Simulation summary

HSE06 predicts that the ordered Rb0.2Na0.8I(010) surface (C2/m, no. 12) (6.9 Å film) has a mean distance to the nearest neighbour of 3.214 Å, a distance between the film's outermost nuclei of 5.426 Å and a shortest distance between two atoms of 3.086 Å.
r²SCAN+D4 gives Ga substituting for Cd (site 1 of 5) in Cd5ZnS5Te (P3m1) (1 in 20) (remark: doubtful: the moment doesn't fit the electron count, so bands are partly filled on this k-mesh) a net spin moment of the cell of 0.527 μB and a largest spin moment on one atom of 0.069 μB.